Computed values

Formula & Case & Functional & Remark & Shortest interfacial I-W bond, adsorbate I to substrate W [Å] & Largest I-H bond length change upon adsorption [Å] \\
\hline
HI adsorbed on bare W(110) & coverage 0.88 per nm², intact & r²SCAN+rVV10 & at best metastable, as a reacted form is lower in r2SCAN+rVV10 & 2.81 & 0.094 \\